(RPA+rSE)@PBEsol//r2SCAN+rVV10 run on clean (110) surface of GaAs following HF adsorption to a coverage of 0.7 molecules/nm², reaction HF(g) → HF(surface, split or whole), simulation cell with a 1.35 nm² cross-section parallel to the surface (remark: r2SCAN+rVV10 missed its lab check on metals) finished: mean ΔE_rxn from zero up to this coverage = -1.05 eV
rev-vdW-DF2//r2SCAN+rVV10 run on HfO2 (amorphous, initially bare) after HCl adsorption to a surface coverage of 10.0 per square nanometer, reaction HCl(g) → HCl(surface, split or whole), simulation cell with a 1.20 nm² cross-section parallel to the surface (remark: not checked against measurements; a rebuilt layer, which a real surface needn't reach; one patch of a glass that a learned potential made) finished: mean ΔE_rxn from zero up to this coverage = -1.01 eV, incremental reaction energy, averaged from 7.5 per nm² up to this coverage = -0.46 eV
(RPA+rSE)@PBEsol//r2SCAN+rVV10 run on hydroxylated (101) surface of α-cristobalite SiO2, initially with 4.9 single silanol groups nm⁻², after adsorbing 2.5 HF nm⁻², reaction HF(g) → HF(surface, split or whole), simulation cell with a 1.63 nm² cross-section parallel to the surface (remark: not checked against measurements) finished: mean ΔE_rxn from zero up to this coverage = -1.05 eV
rev-vdW-DF2//r2SCAN+rVV10 run on copper (110) surface, bare before adsorption, with 2.8 × 10¹⁴ Br atoms/cm² adsorbed, reaction 1/2 Br2(g) → Br(surface), simulation cell with a 0.72 nm² cross-section parallel to the surface (remark: r2SCAN+rVV10 missed its lab check) finished: mean ΔE_rxn from zero up to this coverage = -2.03 eV, incremental reaction energy, averaged from 1.4 per nm² up to this coverage = -2.05 eV
RPBE//r2SCAN+rVV10 run on Si(100)-(2×1) passivated with one Cl per dimer atom, in which 5.1 Cl/nm² have been swapped for F, reaction Cl(surface) + 1/2 F2(g) → F(surface) + 1/2 Cl2(g), simulation cell with a 1.18 nm² cross-section parallel to the surface (remark: r2SCAN+rVV10 missed its lab check on metals) finished: mean ΔE_rxn from zero up to this coverage = -2.04 eV
RPBE//r2SCAN+rVV10 run on initially clean α-Al2O3(0001) slab in which 0.7 oxygen atoms per nm² have each been exchanged for 2 Br, reaction O(surface) + 2 HBr(g) → 2 Br(surface) + H2O(g), simulation cell with a 1.37 nm² cross-section parallel to the surface (remark: not checked against measurements) finished: mean ΔE_rxn from zero up to this coverage = -1.95 eV
RPBE//r2SCAN+rVV10 run on rearranged, otherwise clean β-Ga2O3(010) slab with HBr adsorbed at an areal density of 5.1 nm⁻², reaction HBr(g) → HBr(surface, split or whole), simulation cell with a 1.37 nm² cross-section parallel to the surface (remark: not checked against measurements; a rebuilt layer, which a real surface needn't reach) finished: mean ΔE_rxn from zero up to this coverage = -1.32 eV, incremental reaction energy, averaged from 2.9 per nm² up to this coverage = -0.57 eV
r2SCAN+rVV10 run on hydroxylated monoclinic ZrO2 (-111) surface with 4.5 bridging OH/nm², after uptake of 3.0 HF/nm², reaction HF(g) → HF(surface, split or whole), simulation cell with a 1.33 nm² cross-section parallel to the surface (remark: not checked against measurements; a rebuilt layer, which a real surface needn't reach) finished: mean ΔE_rxn from zero up to this coverage = -1.81 eV, incremental reaction energy, averaged from 1.5 per nm² up to this coverage = -1.81 eV
r2SCAN+rVV10 run on otherwise bare NiSi(010) slab (Pnma, with b the smallest lattice parameter) carrying 7.1 H adatoms per nm², reaction H(g) → H(surface), simulation cell with a 1.13 nm² cross-section parallel to the surface (remark: not checked against measurements; a rebuilt layer, which a real surface needn't reach; the starting surface has a lower form) finished: mean ΔE_rxn from zero up to this coverage = -2.88 eV
rev-vdW-DF2//r2SCAN+rVV10 run on O adsorbed on clean RuAl(110), coverage 8.0 nm⁻², reaction H2O(g) → O(surface) + H2(g), simulation cell with a 1.00 nm² cross-section parallel to the surface (remark: r2SCAN+rVV10 missed its lab check; a rebuilt layer, which a real surface needn't reach; r2SCAN+rVV10's magnetism here may be an artefact) finished: mean ΔE_rxn from zero up to this coverage = -1.24 eV
rev-vdW-DF2//r2SCAN+rVV10 run on initially bare NiAl(110), after adsorbing 1.1 I per nm², reaction I(g) → I(surface), 0.92 nm² cell (remark: r2SCAN+rVV10 missed its lab check) finished: mean ΔE_rxn from zero up to this coverage = -2.69 eV
RPBE//r2SCAN+rVV10 run on initially bare CoSi2(111), ending in a Si-Co-Si trilayer, after adsorbing 0.9 F per nm², reaction 1/2 F2(g) → F(surface), 1.10 nm² cell (remark: not checked against measurements) finished: mean ΔE_rxn from zero up to this coverage = -3.45 eV
rev-vdW-DF2//r2SCAN+rVV10 run on AlN(10-10), with one NH2 on each top Al and one H on each top N, after replacing 1.1 NH2 per nm² by Cl, reaction NH2(surface) + 1/2 Cl2(g) → Cl(surface) + 1/2 N2(g) + H2(g), simulation cell with a 0.93 nm² cross-section parallel to the surface (remark: not checked against measurements) finished: mean ΔE_rxn from zero up to this coverage = -1.00 eV
RPBE//r2SCAN+rVV10 run on hydroxylated anatase TiO2(001) surface bearing 4.7 terminal OH/nm², after 4.7 OH/nm² were substituted by F, reaction OH(surface) + HF(g) → F(surface) + H2O(g), simulation cell with a 1.28 nm² cross-section parallel to the surface (remark: not checked against measurements) finished: mean ΔE_rxn from zero up to this coverage = -0.46 eV, incremental reaction energy, averaged from 3.1 per nm² up to this coverage = -0.36 eV
r2SCAN+rVV10 run on gold (100) surface, bare before adsorption, with 8.9 × 10¹⁴ Br atoms/cm² adsorbed, reaction 1/2 Br2(g) → Br(surface), simulation cell with a 1.34 nm² cross-section parallel to the surface (remark: this method missed its lab check; a rebuilt layer, which a real surface needn't reach) finished: mean ΔE_rxn from zero up to this coverage = -1.12 eV, incremental reaction energy, averaged from 5.9 per nm² up to this coverage = -0.40 eV
RPBE//r2SCAN+rVV10 run on initially bare amorphous InGaZnO4, after replacing 1.7 O per nm² by 2 Br each, reaction O(surface) + Br2(g) → 2 Br(surface) + 1/2 O2(g), 1.16 nm² cell (remark: not checked against measurements; one patch of a glass that a learned potential made) finished: mean ΔE_rxn from zero up to this coverage = -0.94 eV
RPBE//r2SCAN+rVV10 run on iridium (111) surface, bare before adsorption, with 15.7 × 10¹⁴ Cl atoms/cm² adsorbed, reaction HCl(g) → Cl(surface) + 1/2 H2(g), simulation cell with a 0.76 nm² cross-section parallel to the surface (remark: r2SCAN+rVV10 missed its lab check; a rebuilt layer, which a real surface needn't reach) finished: mean ΔE_rxn from zero up to this coverage = 0.24 eV
RPBE//r2SCAN+rVV10 run on Ge(100) slab with O surface coverage of 3.1 atoms per square nanometre, built from the bare p(2×2) surface with buckled dimers, reaction O(g) → O(surface), simulation cell with a 1.28 nm² cross-section parallel to the surface (remark: r2SCAN+rVV10 missed its lab check on metals; a rebuilt layer, which a real surface needn't reach) finished: mean ΔE_rxn from zero up to this coverage = -5.14 eV
r2SCAN+rVV10 run on Si0.5Ge0.5(100)-(2×1) with one H on each dimer atom, after exchanging 6.5 H per nm² for F, reaction H(surface) + HF(g) → F(surface) + H2(g), simulation cell with a 1.23 nm² cross-section parallel to the surface (remark: this method missed its lab check on metals; a rebuilt layer, which a real surface needn't reach; one random arrangement of the alloy) finished: mean ΔE_rxn from zero up to this coverage = -0.80 eV, incremental reaction energy, averaged from 4.9 per nm² up to this coverage = -0.67 eV
HSE06//r2SCAN+rVV10 run on Cl-adsorbed monolayer MoS2 at a coverage of 2.9 Cl nm⁻², reaction Cl(g) → Cl(surface), simulation cell with a 1.40 nm² cross-section parallel to the surface (remark: not checked against measurements; a rebuilt layer, which a real surface needn't reach; this coverage is unstable against its neighbours, or a lower structure was missed) finished: mean ΔE_rxn from zero up to this coverage = -0.51 eV
rev-vdW-DF2//r2SCAN+rVV10 run on silver (100) surface, bare before adsorption, with 12.0 × 10¹⁴ Cl atoms/cm² adsorbed, reaction Cl(g) → Cl(surface), simulation cell with a 1.33 nm² cross-section parallel to the surface (remark: r2SCAN+rVV10 missed its lab check; a rebuilt layer, which a real surface needn't reach) finished: mean ΔE_rxn from zero up to this coverage = -2.77 eV
r2SCAN+rVV10 run on fluorinated bixbyite In2O3(111) with 3.4 bridging F/nm², after substituting 2 F for each of 3.4 O/nm², reaction O(surface) + F2(g) → 2 F(surface) + 1/2 O2(g), simulation cell with a 1.78 nm² cross-section parallel to the surface (remark: not checked against measurements; a rebuilt layer, which a real surface needn't reach) finished: mean ΔE_rxn from zero up to this coverage = -4.65 eV
r2SCAN+rVV10 run on wurtzite ZnO(10-10) with 8.9 H/nm² adsorbed on the bare surface, reaction 1/2 H2(g) → H(surface), simulation cell with a 1.34 nm² cross-section parallel to the surface (remark: not checked against measurements) finished: mean ΔE_rxn from zero up to this coverage = -0.32 eV, incremental reaction energy, averaged from 6.0 per nm² up to this coverage = -0.48 eV
r2SCAN+rVV10 run on initially bare Mo(100), after adsorbing 5.1 N per nm², reaction 1/2 N2(g) → N(surface), 0.79 nm² cell (remark: this method missed its lab check; r2SCAN+rVV10's magnetism here may be an artefact) finished: mean ΔE_rxn from zero up to this coverage = -2.73 eV, incremental reaction energy, averaged from 2.5 per nm² up to this coverage = -2.82 eV